| crystal | system | method | remark | base-10 logarithm of the forward reaction rate (s⁻¹ per vacant site) for the gaseous reactant at 1 Torr and 300 °C | base-10 logarithm of the forward reaction rate (s⁻¹ per vacant site) for the gaseous reactant at 1 Torr and 400 °C | log10 surface reaction rate constant (s⁻¹, from the adsorbed state, 100 °C) | log10 surface reaction rate constant (s⁻¹, from the adsorbed state, 200 °C) | log10 surface reaction rate constant (s⁻¹, from the adsorbed state, 300 °C) | log10 surface reaction rate constant (s⁻¹, from the adsorbed state, 400 °C) |
|---|---|---|---|---|---|---|---|---|---|
| hydroxylated α-cristobalite SiO2(101) (single silanols, 4.9 OH/nm²) | reaction O-Sc(C5H5)2* + H2O → O-Sc(C5H5)(OH)* + CpH (co-reactant's ligand exchange; following O-H* + ScCp3 → O-Sc(C5H5)2* + CpH; the grafted Sc is bonded to one O and one OH of the surface), calculated in a cell of 1.63 square nanometers | transition-state theory on r²SCAN+rVV10 | this method missed its lab check on barriers; the products lie above the transition state | 3.7 | 3.5 | 0.4 | 2.8 | 4.4 | 5.5 |